Formula & Case & Theory & Remark & Si–O bond length of the newly formed bond in the product [Å] \\
\hline
model SiOCH: methylated a-SiO$_{2}$, 2.8 Si-CH$_{3}$ nm⁻², 1.4 OH nm⁻² & reaction O-H* + SiH(NMe2)3 → O-SiH(NMe2)2* + HNMe2 (SiH(NMe2)3 = tris(dimethylamino)silane), 1.45 nm² cell & r2SCAN+rVV10 & one patch of a glass that a learned potential made; the slab may have a lower form & 1.65 \\